Computed values

Crystal  Space group  Method  Magnetization M [Bohr magnetons per atom]
NbCo4Sb2Te2  P42/m  DFT-r2SCAN  0.00